[HISS] SrHfPt₂ (P4/mmm): bulk modulus = 98 GPa
[LDA] Cd2HfO4 (C2/m), +0.75% biaxial strain in the (001) plane: volume = 13.0 Å³/atom